When LaNi₂B₂C [I4/mmm, No. 139] is calculated with r2SCAN, the absorption of a small sphere in water (400 to 700 nm) is 17 μm²/μm³ and the absorption of a small sphere in water (700 to 1350 nm) is 7.9 μm²/μm³.
We ran r2SCAN on Mg3RuGa2 [Immm] and found that its states at the Fermi level is 0.35 per eV per atom.